DFT results

* monoclinic arsenic triselenide, hafnium-on-arsenic substitution (Hf$_\text{As}$), occupying 4e with 3 Se neighbours at an average 2.42 Å: DD-RSH-CAM (remark: spin-orbit coupling matters here, and is left out; less sure for a partly filled d or f shell; a charge may not be stable; this method missed its lab check) donor level (+1/0) above E$_v$ 1.48 eV, donor level (+1/0) below E$_c$ 0.71 eV, acceptor level (0/-1) above E$_v$ 1.68 eV, acceptor level (0/-1) below E$_c$ 0.50 eV, double acceptor level (-1/-2) above E$_v$ 1.89 eV, double acceptor level (-1/-2) below E$_c$ 0.30 eV
* NH$_3$* + Cl* -> NH$_2$* + HCl* step on the Ru/Si-terminated CsCl-type RuSi(110) slab: RPBE//rev-vdW-DF2 (remark: not checked against measurements) reaction energy with each species adsorbed separately 1.19 eV
* alpha-SnO [P4/nmm], P on Sn's site, with the pure elements as reservoirs: r2SCAN+rVV10 with HSE06 band edges (remark: an unsure finite-size correction; not checked against measurements) formation energy with the Fermi level at midgap 0.94 eV, q minimizing the formation energy E$_f$(q) at E$_F$ = E$_g$/2 above the VBM 1 e
* gaseous GeCl3(OiPr)⁺, doublet, cation of: trichloro(isopropoxy)germane: ωB97X-D3(BJ) (remark: the ion is at best metastable) ∠(Cl–Ge–O)_max 105 deg
* rock salt titanium carbide, titanium monovacancy (V$_\text{Ti}$): r2SCAN (remark: not checked against measurements) Ω$_{rel}$ -0.4 Å3, slope of the defect formation energy versus biaxial strain in the (001) plane (tensile positive) 10 meV/%, formation energy change per unit tensile strain under [100] uniaxial stress 4 meV/%
* gaseous AlCl2(NiPr2), name: dichloro(diisopropylamido)aluminium: r2SCAN-D4//ωB97X-D3(BJ) (remark: not checked against measurements) adiabatic ionisation energy 7.56 eV, EA (adiabatic) 0.83 eV, vertical photodetachment energy of the anion 1.96 eV
* amorphous indium gallium zinc oxide with an atomic ratio of In:Ga:Zn = 5:1:3, Zn atom (bonded to 4 O; to 5 O without the defect; 3.55 Å from the defect) at interstitial H (charge -1; as H on metal; nearest metals Zn at 1.7 Å, In at 1.9 Å, In at 2.9 Å, Zn at 3.1 Å and In at 3.5 Å): r2SCAN (remark: such values missed their lab check; a learned potential made the glass; usually not the lowest form at this charge; includes a lasting rearrangement of the glass) ⁶⁷Zn NMR quadrupolar coupling parameter C_Q 33.8 MHz, electric-field-gradient (EFG) asymmetry η 0.42
* gas-phase reaction Mn(SiH3)(CO)5 → Mn(CO)5 + SiH3: ωB97M-V//PBE0-D3(BJ) (remark: not checked against measurements) bond dissociation enthalpy at 298 K 264.3 kJ/mol, G(products) − G(reactants) at 298 K and 1 bar 218 kJ/mol, G(products) − G(reactants) at 500 K and 1 bar 186 kJ/mol, G(products) − G(reactants) at 700 K and 1 bar 154 kJ/mol